First-principles data

Compound	Symmetry	System	Method	Remark	Result	experiment
As4BGa2In	P3m1	-	DFT (PBE)	-	lattice constant a 3.965 Å; lattice constant c 13.29 Å; density 5.182 g/cm³; mean distance to the nearest neighbour 2.374 Å	-
HfO5W	Pm	under +2.4% shear between [010] and [001]	DFT (PBEsol)	-	electron effective mass 0.62 m_e	-
bcc Fe	-	-	DFT (PBE)	-	magnetic moment 2.19 μB/atom	saturation moment per atom 2.216 μB (near 0 K)
S4SnTi	I-4	-	DFT (r2SCAN)	-	elastic constant C13 16.33 GPa; elastic constant C33 36.48 GPa; elastic constant C44 15.26 GPa	-
O2PbSn	-	two-dimensional structure, uniaxially strained by +1.5% along a shortest lattice vector, transverse dimensions unchanged	DFT (LDA)	doubtful	ionization potential 5.68 eV	-
F18Na6TiV2	P-3m1	-	PBE+U	-	magnetic moment 0.07 μB/atom	-
As3Ga5P2	I-4m2	(001) in-plane biaxial strain of -1.6%	DFT (PBE)	-	hole mass (harmonic mean over directions) 0.101 m_e; energy relative to the unstrained cell 4.376 meV/atom; mean in-plane stress, positive in tension -1.970 GPa	-
TaNbW5Mo	R3m	-	DFT (LDA)	doubtful	density of states within about 0.2 eV of the Fermi level 0.390 states/eV per atom	-
AlO6ScY2	P-6m2	-	r2SCAN+rVV10	-	volume 12.6 Å³/atom	-
NiPd	P4/nmm	-	PET-OMat-S (machine-learned potential)	without LO-TO splitting	highest zone-center phonon 255 cm-1	-
GeSe	-	sheet, +0.75% biaxial strain in its plane	DFT (PBEsol)	-	electron affinity 3.48 eV	-
CoGeMg2O4	R3m	-	AM05	-	density of states within about 0.2 eV of the Fermi level 0.466 states/eV per atom; spin polarisation near the Fermi level -99.99 %; largest spin moment on one atom 2.498 μB	-